Simulation summary

HfPd4Zn2Sn (P4/mmm) | r2SCAN meta-GGA | width of the hyperbolic region: 0.00 eV | mean interband ε″ (800–2500 nm): 25